Calculated properties

r2SCAN+D3 gives As1 F8 Sb1 [P1, No. 1] an E_f of -2.35 eV/atom. LAK predicts that K1 Mg1 P1 [P63/mmc, No. 194] has an E_f of -0.67 eV/atom. GGA-PBE predicts that Ir9 V7 [I4/mmm, No. 139] has a maximum atomic magnetic moment μ_max of 0.65 μ_B, a μ_0M_s of 0.09 T, a magnitude of the spin polarisation of the Fermi-level density of states of 4 % and an E(lowest non-FM order) − E(FM) of 5 meV per magnetic atom. r²SCAN predicts that Lu6TeO12 [R-3] has a magnetic moment per atom of 0.00 Bohr magnetons per atom. r²SCAN predicts that Lu2IrO5 [C2/m] has a modulus of elasticity in shear of 66 GPa and an elastic modulus of 176 GPa. HSE06+D3 gives HeHg3 [P63/mmc] a magnetic moment per atom of 0.00 Bohr magnetons per atom. r²SCAN gives Hf1 O8 W3 [Pm, No. 6] (no spin) a modulus of elasticity in shear of 111 GPa and an elastic modulus of 284 GPa. a learned potential, at 300 K with vibrations, on a structure that the potential relaxed and DFT didn't predicts that Br2 Cs2 O1 Rb2 [I4/mmm, No. 139] has a volume at room temperature from a machine-learned potential including vibrational effects of 38.45 Å³ per atom.